First-principles data

Neutral N in an interstitial position (N_i) in tetragonal LaAuAl3 (No. 107) (pure-element reservoirs, 25-atom supercell) was studied in PBEsol, where its defect formation energy equals -0.88 eV.